| Formula | Case | Functional | Remark | Adsorption energy E_ads (negative = exothermic) [eV] |
|---|---|---|---|---|
| Si2H6 adsorbed on silanol-terminated α-cristobalite SiO2(101), 4.9 single (non-geminal) silanols per nm² | adsorbed without dissociation, 0.61/nm² | RPBE-D3//r²SCAN+rVV10 | the same calculation in r2SCAN+rVV10 missed its lab check | -0.30 |